DFT results

We ran r2SCAN+rVV10 on the etch step (*NH)SiF(CH3)2 + HF(g) → *NH2 + SiF2(CH3)2(g) (HF breaking the last Si-N back bond) on α-cristobalite SiO2 cut along the (101) plane and hydroxylated to 4.9 Q³ Si–OH groups per nm² (cell area 1.63 nm²) and found that its change in the cell's outward dipole (after the step, with any gaseous product gone, from the surface before the step) is -0.26 e Å.

When the reaction O-H* + AlMe3 → O-AlMe2* + CH4 (first ligand exchange) on Si(111), with one OH on each top Si atom (cell area 1.15 nm²) is calculated with r2SCAN+rVV10, the change in the cell's outward dipole (at the transition state, from the surface before the step) is -0.13 e Å, the Hirshfeld charge of the reacting O atom (at the transition state) is -0.26 e, the Hirshfeld charge of the reacting H atom (at the transition state) is 0.10 e, the Hirshfeld charge of the reacting Al atom (at the transition state) is 0.47 e, the Hirshfeld charge of the reacting C atom (at the transition state) is -0.23 e and the change in the cell's outward dipole (after the step, with any gaseous product gone, from the surface before the step) is -0.26 e Å.

We ran r2SCAN+rVV10 on the etch step (*NH)(*O)SiF2 + HF(g) → (*NH)SiF3 + *OH (HF breaking the Si-O back bond, with a neighbouring group of the surface as the proton's relay; once the site has reacted with 1 HF) on a-Si2N2O slab carrying 1.7 NH2, 3.4 OH and 3.4 NH per nm² of surface (at the Si initially bonded to F at 1.58 and 1.60 Å, O at 1.62 Å and N at 1.68 Å, breaking its 1.62 Å bond, 1.18 nm² cell) (remark: its edge-sharing tetrahedra may be unusually reactive; one patch of a glass that a learned potential made; one site of one small amorphous model; the surface is metastable, as it has a lower form) and found that its change in the cell's outward dipole (with the products adsorbed, from the surface before the step) is 0.05 e Å.

We ran r2SCAN+rVV10 on the etch step (*Ge)(*GeH)2GeF + HF(g) → (*GeH)2GeF2 + *GeH (HF breaking the Ge-Ge back bond) on H-covered Ge(110) with one adatom bound to each topmost Ge (cell area 1.36 nm²) and found that its change in the cell's outward dipole (at the transition state, from the surface before the step) is -0.11 e Å, its Hirshfeld charge of the reacting F atom (at the transition state) is -0.10 e, its Hirshfeld charge of the reacting H atom (at the transition state) is 0.08 e and its change in the cell's outward dipole (with the products adsorbed, from the surface before the step) is -0.28 e Å.